Calculated properties

Compound  System  Method  Remark  q_Bader(attacked Si) [e]  Partial charge (Bader) on the leaving O [e]  Bader charge of the nitrogen from the molecule [e]  Bader charge q(H) of the transferred atom [e]
amorphous SiO2 of low density  reaction Si-O + NH3 → Si-NH2 + H-O of one molecule with one Si-O bond, at one 1.63 Å bond picked for a low transition state, with the attacked Si bonded to 4 O, and the leaving O to 2 Si at an angle of 125° to the bond, with the molecule beside it, before it reacts  r2SCAN+rVV10  the glass is a bond-switching model  3.26  -1.63  -1.32  0.46